Crystal & System & Functional & Remark & EB(Mo 3d5/2) (EF = 0, calibrated to one experimental line) [eV] & Mo 3d5/2 CLS relative to the substrate component [eV] & Mo 3d5/2 XPS shift due to initial-state effects, measured from the substrate's own peak [eV] & Final-state (screening) contribution to the Mo 3d5/2 binding energy shift from the substrate line [eV] \\
\hline
O-covered Mo(110) (0.50 ML, threefold sites, 2×1) & surface Mo atom (bonded to O and 10 Mo, and to N of the adsorbate; 1.1 Å below the adsorbate-free surface's top heavy atom) beside the adsorbed product of the step NH3 → NH2* + H* (NH3 dissociates at a bond to H), at a coverage of 0.89/nm² & r2SCAN ΔSCF on r2SCAN+rVV10 geometries & the product may have lower forms & 228.16 & 0.26 & 0.36 & -0.10 \\